formula, case, functional, remark, result
Sn in place of Al at the 180° domain wall on (11-20) in wurtzite AlN, "the armchair inversion boundary, charge +1, one defect per 107 Å² of wall, wall moving held flat", r2SCAN+rVV10, "not checked against measurements; uncorrected for its images' field, which can attract the wall", "Eb (wall step through the defect, easier direction) 1.923 eV; Ea for the wall step through the defect, harder direction 1.923 eV; overall barrier to wall passage through the defect, lower-barrier direction 2.169 eV; overall energy barrier for the domain wall to pass the defect, harder direction 2.169 eV"
Mg in place of Ti paired with a vacancy of O at the 180° domain wall on (100) in tetragonal PbTiO3, "with a and b clamped to SrTiO3, charge 0, defect at (0.5, 0.5, 0.5) and (0.5, 0, 0.5) of the non-polar parent's cell, one defect per 65 Å² of wall, wall moving held flat", r2SCAN on r2SCAN+rVV10 geometries, not checked against measurements, "Eb (wall step through the defect, easier direction) 0.120 eV; Ea for the wall step through the defect, harder direction 0.120 eV; overall barrier to wall passage through the defect, lower-barrier direction 0.811 eV; overall energy barrier for the domain wall to pass the defect, harder direction 0.811 eV; ΔE‡ for motion of the undefected domain wall, same area of wall 0.331 eV"
Lu dopant on the Al sublattice at the (11-20)-plane 180° domain wall in wurtzite AlN, "armchair IDB, q = 0, 1 defect per 107 Å² of wall, rigid planar wall motion", LDA on r2SCAN+rVV10 geometries, not checked against measurements, "Eb (wall step through the defect, easier direction) 1.762 eV; Ea for the wall step through the defect, harder direction 1.762 eV; overall barrier to wall passage through the defect, lower-barrier direction 2.015 eV; overall energy barrier for the domain wall to pass the defect, harder direction 2.015 eV; ΔE‡ for motion of the undefected domain wall, same area of wall 1.946 eV"
vacancy of Ba paired with a vacancy of O at the 180° domain wall on (100) in tetragonal BaTiO3, "a and b lattice-matched to SrTiO3, defect complex of charge 0 at fractional coordinates (0, 0, 0) and (-0.5, -0.5, 0) of the nonpolar parent phase, one per 65 Å² of wall, flat-wall motion imposed", PBEsol on r2SCAN+rVV10 geometries, not checked against measurements; the defect partly reverses its neighbours, "Eb (wall step through the defect, easier direction) 0.181 eV; Ea for the wall step through the defect, harder direction 0.193 eV; overall barrier to wall passage through the defect, lower-barrier direction 0.363 eV; overall energy barrier for the domain wall to pass the defect, harder direction 0.393 eV"